First-principles data

Crystal  Space group  System  Functional  DOS within ~0.4 eV of EF [states/eV per atom]
Zr2Y3N4  P-3m1  neutral Zr-site vacancy, 36 atoms per supercell  GGA-PBEsol  0.437
V2NbTa2N5  P3m1  W at the vanadium position (site 1 of 2), site fraction 1/8  r²SCAN  0.106